Calculated properties

According to r2SCAN+rVV10, the band of the Si-O stretch of OH bonded to Hf and Si (one mode per cell) at the reacting site after the step O-H* + (O)2Hf(NEtMe)2* → (O)3Hf(NEtMe)* + HNEtMe (earlier: Hf(NEtMe)4 binds at O-H and loses NEtMe as HNEtMe, then the grafted group loses NEtMe as HNEtMe to another O-H) on amorphous SiO2 with 4.1 OH/nm² (1.5 nm² cell) (remark: one small patch, and a learned potential made the glass; the product may have lower forms) has a mean length of the stretching bonds of 1.656 Å and a Cartesian force constant between the bond's two atoms (along the bond) of 20.7 eV/Å².